First-principles data

Formula, System, Functional, Remark, Result
"dried a-SiO2 with strained, exposed Si and 1.4 × 10¹⁴ free OH groups per cm²", "band of the umbrella of CH3 bonded to Si (3 modes per cell) at the reacting site after the step O-H* + SiMe3(NMe2) → O-SiMe3* + HNMe2, slab model with a cell area of 1.5 nm²", r2SCAN+rVV10, "such values missed their lab check in r2SCAN+rVV10; one small patch, and a learned potential made the glass; the product may have lower forms", intensity-weighted harmonic frequency ΣI_iω_i/ΣI_i 1268 cm-1; harmonic frequency of the deuterated isotopologue (D replacing H) 1008 cm-1
non-crystalline InGaZnO4 formed by cooling at 3 kelvin per picosecond, "In atom (bonded to 5 O; to 4 O without the defect; 2.61 Å from the defect) at an O vacancy holding two H (charge +2; as one H on metal and a hydroxyl; the missing O was bonded to 3 In and 1 Zn; nearest metals In at 2.1 Å, In at 2.1 Å, In at 2.6 Å, Zn at 2.7 Å and Ga at 3.2 Å)", r²SCAN, "not checked against measurements; a learned potential made the glass; without the cell's charged background, about 0.2 eV higher per unit of positive charge; with the core hole its sign may differ", "In 1s XPS binding energy shift (initial-state approximation) referenced to the mean of all In sites in the defect-free film 0.64 eV; In 1s binding energy shift without final-state effects, relative to the same atom in the absence of the defect 0.29 eV"